First-principles data

At the DD-PBE0 on HSE06 geometries level, the oxygen-titanium pair (O_{i}–Ti_{Hf}) in monoclinic hafnium oxide (P21/c, monoclinic) (charge +1, spin 1/2, about C1 symmetry, nucleus: O with 1 O at 1.36 Å and 3 Hf at 2.17 to 2.75 Å, part of the defect and with the most spin) shows an isotropic part of the ¹⁷O hyperfine tensor of -41.9 MHz, an anisotropic part b of the ¹⁷O hyperfine interaction (A∥ = a_iso + 2b) of -100 MHz and an integrated spin magnetization in the atom's Voronoi volume of 0.540 electrons.
At the DD-PBE0 on HSE06 geometries level, the hydrogen-gallium pair (H_{i}–Ga_{Hf}) in HfZrO4 (HZO) (Pc, monoclinic) (polar orthorhombic phase, Hf and Zr in alternate (001) planes, charge -1, spin 1/2, about C1 symmetry, nucleus: O with 1 Ga at 1.99 Å, 2 Zr at 2.17 to 2.21 Å and 1 Hf at 2.23 Å, 1.99 Å from the atom with the most spin) (remark: this charge is never the stable one) shows an isotropic part of the ¹⁷O hyperfine tensor of -70.2 MHz, an anisotropic part b of the ¹⁷O hyperfine interaction (A∥ = a_iso + 2b) of -8.80 MHz and an integrated spin magnetization in the atom's Voronoi volume of 0.062 electrons.
At the PBEsol on HSE06 geometries level, the copper-calcium pair (Cu_{i}–Ca_{Al}) in alpha-alumina (R-3c, rhombohedral) (charge +2, spin 1, about C1 symmetry, nucleus: O with 4 Al at 1.90 to 2.13 Å and 1 Cu at 1.92 Å, 1.92 Å from the atom with the most spin) shows an isotropic part of the ¹⁷O hyperfine tensor of -16.0 MHz, an anisotropic part b of the ¹⁷O hyperfine interaction (A∥ = a_iso + 2b) of -14.8 MHz and an integrated spin magnetization in the atom's Voronoi volume of 0.167 electrons.
At the PBEsol on HSE06 geometries level, a sulfur dopant on an oxygen site in monoclinic zirconia (charge -1, spin 1/2, on the O site with 3 Zr at a mean 2.09 Å, about C1 symmetry, nucleus: O with 4 Zr at 2.15 to 2.28 Å, 2.15 Å from the atom with the most spin) shows an isotropic part of the ¹⁷O hyperfine tensor of 2.16 MHz, an anisotropic part b of the ¹⁷O hyperfine interaction (A∥ = a_iso + 2b) of -4.96 MHz, an eQV_zz/h at the ¹⁷O nucleus of -0.35 MHz and an integrated spin magnetization in the atom's Voronoi volume of 0.059 electrons.
According to HSE06, the sodium-boron pair (Na_{Mg}–B_{Mg}) in MgO (magnesium oxide) (charge +1, spin 1/2, about C1 symmetry, nucleus: O with 5 Mg at 2.02 to 2.06 Å, 3.14 Å from the atom with the most spin) has an isotropic part of the ¹⁷O hyperfine tensor of -2.61 MHz, an anisotropic part b of the ¹⁷O hyperfine interaction (A∥ = a_iso + 2b) of -3.74 MHz, an eQV_zz/h at the ¹⁷O nucleus of 0.80 MHz, a η of 0.75, an integrated spin magnetization in the atom's Voronoi volume of 0.021 electrons and a PAW-sphere s spin population of the atom of 0.001 electrons.
At the PBEsol on HSE06 geometries level, the chlorine-carbon pair (Cl_{O}–C_{O}) in monoclinic gallium oxide (charge 0, spin 1/2, on the O site with 3 Ga at a mean 1.91 Å and the O site with 4 Ga at a mean 2.01 Å, about Cs symmetry, nucleus: O with 3 Ga at 1.83 to 1.96 Å, 2.98 Å from the atom with the most spin, mean of 2 alike) (remark: this charge is never the stable one) shows an isotropic part of the ¹⁷O hyperfine tensor of -23.2 MHz, an anisotropic part b of the ¹⁷O hyperfine interaction (A∥ = a_iso + 2b) of -7.08 MHz, an eQV_zz/h at the ¹⁷O nucleus of 5.35 MHz and an integrated spin magnetization in the atom's Voronoi volume of 0.044 electrons.